According to PBEsol on HSE06 geometries, W_Al in aluminum nitride (charge -1, spin 2, about Cs symmetry, nucleus: N with 3 Al at 1.84 to 1.85 Å and 1 W at 2.03 Å, 2.03 Å from the atom with the most spin) (remark: sensitive to the k-mesh) has an a_iso(¹⁴N) of 0.24 MHz, a ¹⁴N dipolar HFCC A_dip (A∥ = A_iso + 2A_dip) of -0.98 MHz, a ¹⁴N NQCC of 0.62 MHz and a local spin population from Voronoi analysis of 0.182 electrons.
According to HSE06, Mg on B's site in h-BN in P63/mmc (at the measured lattice, charge 0, spin 1/2, about C1 symmetry, nucleus: N with 3 B at 1.44 to 1.45 Å, 2.4 Å from the atom with the most spin, mean of 2 alike) has an a_iso(¹⁴N) of 8.89 MHz, a ¹⁴N dipolar HFCC A_dip (A∥ = A_iso + 2A_dip) of 2.49 MHz, a local spin population from Voronoi analysis of 0.039 electrons, a local s-channel spin population (PAW-sphere projection) of 0.004 electrons and a p-orbital spin population in the atom's PAW sphere of 0.030 electrons.